Ba3Pd2Cu2 (No. 12) was studied in HSE06 (remark: doubtful: it includes the strain energy of another functional's geometry), where its formation enthalpy equals -0.4 eV atom⁻¹.
Within r2SCAN+rVV10, Ni2Cu2Al3 (R3m) (remark: doubtful: it includes the strain energy of another functional's geometry) is found to have a formation enthalpy of -0.1 eV atom⁻¹.
Within PBEsol, MgCo4Ga3 (No. 166) is found to have a formation enthalpy of -0.3 eV atom⁻¹.
Within PET-OMat-S (machine-learned potential), Ti2WCo3AlGe2 (No. 6) is found to have a formation enthalpy of -0.3 eV atom⁻¹.
Sc6Sn2Si (No. 189) was studied in HSE06 (remark: doubtful: it includes the strain energy of another functional's geometry), where its formation enthalpy equals -0.7 eV atom⁻¹.
Within HSE06, B8N3P4As (Pmm2) (remark: doubtful: it includes the strain energy of another functional's geometry) is found to have a formation enthalpy of -0.3 eV atom⁻¹.
RhAuIn4 (No. 123) was studied in r2SCAN, where its formation enthalpy equals -0.4 eV atom⁻¹.
PuRh3 (No. 221) was studied in r2SCAN, where its formation enthalpy equals 0.0 eV atom⁻¹. As measured, PuRh3 (Pm-3m) has a formation enthalpy of -198 kJ/mol (298 K, Knudsen effusion mass spectrometry).
Within r2SCAN, MnNb5Ge2 (P-4m2) (remark: doubtful: a missing or small moment may come from starting with too little spin, or none) is found to have a formation enthalpy of -0.2 eV atom⁻¹.
K2AlF6 (No. 164) was studied in HSE06 (remark: doubtful: it includes the strain energy of another functional's geometry), where its formation enthalpy equals -2.8 eV atom⁻¹.
Nb4Mo3Ru2 (No. 164) was studied in r2SCAN+rVV10 (remark: doubtful: it includes the strain energy of another functional's geometry), where its formation enthalpy equals -0.2 eV atom⁻¹.
Fe4CoNi15 (P4/mmm) was studied in r2SCAN, where its formation enthalpy equals -0.1 eV atom⁻¹.
Within r2SCAN+D4+SOC, Ba3Au (R-3m) is found to have a formation enthalpy of -0.4 eV atom⁻¹.
Within BLYP, La2IrPd (No. 123) (remark: doubtful: it includes the strain energy of another functional's geometry) is found to have a formation enthalpy of -0.8 eV atom⁻¹.
Fe6Cr2MoMn3 (No. 71) was studied in GAM (remark: doubtful: it includes the strain energy of another functional's geometry), where its formation enthalpy equals 0.3 eV atom⁻¹.
PdPt3Ge2 (No. 26) was studied in PBEsol, where its formation enthalpy equals -0.4 eV atom⁻¹.
TaMoAs4 (No. 10) was studied in LDA (remark: doubtful: it includes the strain energy of another functional's geometry), where its formation enthalpy equals -0.4 eV atom⁻¹.
HfCo2P2 (No. 164) was studied in r2SCAN+rVV10, where its formation enthalpy equals -0.9 eV atom⁻¹.
Pd3AuSn2Sb6 (R-3) was studied in N12 (remark: doubtful: it includes the strain energy of another functional's geometry), where its formation enthalpy equals -0.3 eV atom⁻¹.
Within optB88-vdW, Zr4Ag3Pd5Sn4 (No. 215) (remark: doubtful: it includes the strain energy of another functional's geometry) is found to have a formation enthalpy of -0.4 eV atom⁻¹.
Within OFR2, Ca4Zn3Cu3Al2 (No. 6) (remark: doubtful: it includes the strain energy of another functional's geometry) is found to have a formation enthalpy of -0.2 eV atom⁻¹.
Cd2ZnS3 (No. 9) was studied in PET-OMat-S (machine-learned potential), where its formation enthalpy equals -0.7 eV atom⁻¹.
Within HSE06, Nb2WSiGe (Pmc21) is found to have a formation enthalpy of -0.4 eV atom⁻¹.
Within PET-MAD-S 1.6 (machine-learned potential), RaTe (radium telluride) (No. 225) is found to have a formation enthalpy of -1.8 eV atom⁻¹.